First-principles data

Q: What does r²SCAN give for K2InIO6 (space group Fm-3m, cubic)?
A: The G is 80 GPa and the E is 201 GPa.

Q: What does HSE06 give for SiB2O5 (space group C2, monoclinic)?
A: The calculated Eg is 7.77 eV.